An O atom (neighbours Ga at 1.81 Å (which has 4 O), Zn at 1.88 Å (4 O), Ga at 1.88 Å (3 O); 2.51 Å from the defect) at an O vacancy with one H 3.0 Å away (charge 0; as H on metal; the missing O was bonded to 2 Ga and 2 Zn; the metals nearest to the vacant site are Ga at 1.9 Å, Zn at 2.1 Å, Ga at 2.1 Å, Zn at 3.2 Å and Ga at 3.2 Å) in gallium zinc oxide (amorphous, 2 Ga per 1 Zn) was studied in r2SCAN meta-GGA (remark: a learned potential made the glass; this form is never the stable one in HSE06), where its spin-up minus spin-down s-electron count in the atomic PAW sphere equals 0.002 electrons and its p-orbital spin population in the atom's PAW sphere equals 0.033 electrons.
Cr at the Σ7 (321)[-111] STGB of bcc Mo (one solute per 0.93 nm² of boundary area) was studied in RPBE (remark: the same calculation in r2SCAN missed its lab check), where its segregation energy at the most stable site, relative to a substitutional site in bulk Mo (negative = favorable segregation) equals -0.49 eV.
Within r²SCAN+rVV10, one chlorine atom on free-standing single-layer hexagonal BN containing a single nitrogen vacancy (landed from the upper face, relaxed defect lacking up-down symmetry) is found to have a maximum guest harmonic frequency in the rigid-sheet approximation of 361 1/cm, a 2nd largest harmonic wavenumber from the guest-only partial Hessian (sheet frozen) of 155 1/cm and a 3rd highest harmonic wavenumber of the guest with the sheet frozen of 119 1/cm.
Within LAK on r²SCAN+rVV10 geometries, 2H-WSe2 (P63/mmc) substitutionally doped with vanadium to 6.7×10²⁰ cm⁻³ (4.17% of the tungsten sites) (periodically doped bulk layered solid, neutral dopants, cell held at the pristine r2SCAN+rVV10 size and shape, no spin-orbit interaction) (remark: the same calculation in HSE06 missed its lab check; the sampled k-points may miss some valleys) is found to have an optical mass m_opt with the acceptors replaced by host atoms and jellium at the same hole count of 0.830 m₀ and an unscreened plasma energy Ep of the host crystal with the same hole density compensated by jellium instead of dopant ions of 1.06 eV.
Within r²SCAN+rVV10, a gain peak (mostly the rock of CH3 bonded to N) in the infrared difference spectrum (after less before, reacting groups only, field normal to the surface, 20 cm-1 line width) of the step N-H* + Hf(NEtMe)4 → N-Hf(NEtMe)3* + HNEtMe on dimerized Si(100)-(2×1) slab with one Si–NH2 and one Si–H bond per dimer (all Si–NH2 on the same side of the row) (in-plane cell area of 1.2 nm²) (remark: the product may have lower forms) is found to have an ω_harm of 1225 1/cm.
Ni3Al (trinickel aluminide) (space group Pm-3m, no. 221) (L1_2 phase, under uniaxial tensile stress along [100]) was studied in DFT (PBEsol) (remark: past the first instability in PBEsol), where its net magnetic moment M per 4-atom cell at tensile strain ε = 27.5% equals 0.30 μB, its net magnetic moment M per 4-atom cell at tensile strain ε = 30% equals 0.34 μB, its net magnetic moment M per 4-atom cell at tensile strain ε = 32.5% equals 0.39 μB, its net magnetic moment M per 4-atom cell at tensile strain ε = 35% equals 0.45 μB, its net magnetic moment M per 4-atom cell at tensile strain ε = 37.5% equals 0.55 μB and its net magnetic moment M per 4-atom cell at tensile strain ε = 40% equals 0.67 μB.
a lone B atom on free-standing monolayer h-BN with a hexagonal hole made by removing the six atoms of one ring (in the landing configuration) was studied in r²SCAN+rVV10, where its distance along the surface normal from the sheet mid-plane equals 0.00 Å, its AIM atomic charge q(B) equals 0.90 e, its local moment of B in the PAW sphere equals 0.20 μB, its shortest distance between the guest B and the N atoms of the sheet equals 1.40 Å, its shortest distance from the guest B to the sheet's B equals 1.83 Å and its greatest distance by which a membrane atom is displaced equals 0.39 Å.
A C atom (in a molecule with no bond to the surface; bonded to 4 C; one of 2 alike) of intact adsorbed 2,2,6,6-tetramethyl-3,5-heptanedione (enol) on silylated SiO2 (α-cristobalite, (101) face) with 2.4 –OSi(CH₃)₃ and 2.4 residual OH per nm² (θ = 0.61 nm⁻²) was studied in r²SCAN ΔSCF on r²SCAN+rVV10 geometries (remark: its lab check passed, but had no case like this; one of several forms of this termination), where its binding energy Eb of the carbon 1s level with respect to the vacuum level of the surface without adsorbates (calibrated to one measured line) equals 290.50 eV.
Within DFT (PBEsol), the polar Pca2₁ phase of HfO2 with 12.5 cat.% Ho and compensating vacancies on 3.12% of O sites (stress-free, single Hf28Ho4O62 special quasirandom structure, lowest-barrier path found without constraints for polarization reversal in 32 formula units) (remark: not checked against measurements; its saddle is one of uniform reversal) is found to have a polarization switching barrier of 33.9 meV per formula unit.
A Br(O) center in baddeleyite-type hafnium oxide (charge 0, spin 1/2, on the O site with 3 Hf at a mean 2.08 Å, about C1 symmetry, nucleus: Hf with 7 O at 2.04 to 2.23 Å, 3.24 Å from the atom with the most spin) was studied in HSE06 hybrid DFT (remark: hardly checked against measurements for such a metal; the orbital term is left out, and may be large; the isotropic part lacks core polarization), where its A_iso(¹⁷⁷Hf) equals 7.27 MHz and its dipolar ¹⁷⁷Hf hyperfine coupling constant T (A∥ = a_iso + 2T) equals -0.44 MHz.
the reaction Si2H6* → 2 SiH3* on Co/Si-terminated CoSi(100) precovered with 13.7 Si per nm² (in-plane cell area 1.17 nm²) was studied in rev-vdW-DF2, where its transition-state Si–Si bond length for the bond being broken equals 2.63 Å, its absolute value of the transition-state imaginary frequency, frozen slab equals 174 1/cm, its net Bader charge on the adsorbate in the activated complex equals 0.00 e and its zero-point vibrational energy correction to the forward reaction barrier equals -0.04 eV.
The reaction Nb-O + HBr → Nb-Br + H-O of one molecule with one Nb-O bond in a-Nb2O5 (product structure from scission of a representative 1.91 Å bond in a 151° Nb–O–Nb bridge, target Nb originally bound to 5 O, departing O to 2 Nb) was studied in r²SCAN+rVV10 (remark: a learned potential made the glass; other bonds change too; the molecule splits at another bond first; the attacked bond doesn't fully break), where its internuclear distance r between the attacked niobium and the leaving oxygen equals 2.19 Å, its interatomic distance from the attacked Nb center to the Br of the reacting molecule equals 2.39 Å, its distance of the transferred hydrogen atom from the molecule's bromine atom equals 3.04 Å and its O(leaving)–H(transferred) distance equals 0.98 Å.